Simulation summary

## otherwise chlorine-terminated Si(001)-2×1 surface, reaction Si3H8(g) → SiH(SiH3)2* + H* (dissociative adsorption) at the two atoms of one dimer (bare Si and bare Si), 2.36 nm² supercell
HSE06-D3(BJ)//r2SCAN+rVV10 with a ωB97M-V cluster correction results
remark: r2SCAN+rVV10 missed its lab check on barriers
activation barrier (from the adsorbed state): 0.39 eV
transition-state energy (relative to the separated reactants): -0.52 eV
reverse barrier: 2.13 eV
overall barrier (largest rise from any state to a later one): 0.39 eV

## α-cristobalite SiO₂(101) surface with a single-silanol density of 4.9 nm⁻², reaction O-HfCl3* + H2O2 → O-HfCl2(OOH)* + HCl (co-reactant's ligand exchange; following O-H* + HfCl4 → O-HfCl3* + HCl; the grafted Hf is bonded to one O and one OH of the surface), 1.63 nm² surface cell
rev-vdW-DF2//r2SCAN+rVV10 results
remark: r2SCAN+rVV10 missed its lab check on barriers
activation barrier (from the adsorbed state): 0.80 eV
transition-state energy (relative to the separated reactants): -0.10 eV
reverse barrier (from the adsorbed products): 0.05 eV
overall barrier (largest rise from any state to a later one, desorption included): 0.93 eV